According to r2SCAN meta-GGA, Cu2Zn8S9 (P3m1) has a volume per atom of 19 Å³ per atom.
According to r2SCAN, aluminum-doped 4H-SiC with a doping concentration of 10^17 cm⁻³, grown at 1400 °C and anion share 1 (remark: an upper limit) has a log₁₀ of the charge carried by compensating defects in e per cm³ of 12.
At the PBEsol level, MoSe2: monolayer MoSe2 with 1 Mo, 1 Ti and 1 H added, structure 0a7576 shows an E − E_initial of 2.06 eV.
According to r2SCAN+D4, AsTeI (P21/m) has a total magnetic moment per atom of 0.0 μB/atom.
At the r2SCAN+rVV10 level, the TiPtSb (1 1 0) surface (F-43m) shows a vacuum work function of 4.5 eV.
According to r2SCAN+rVV10, ordered Hg0.5Cd0.5O (C2/m) has a total magnetic moment per atom of 0.0 μB/atom.
According to r2SCAN meta-GGA, Na2Ba3Sc2O5Se2 (I4/mmm) has a calculated band gap of 3.7 eV.
At the r2SCAN meta-GGA level, ScHfV2Si2 (P-3m1) shows a density ρ of 6.37 g/cc, a formation energy ΔEcp relative to the most competing phases of 227 meV atom⁻¹, an E_coh per atom of 5.35 eV/atom and a DOS at EF of 0.72 per eV per atom.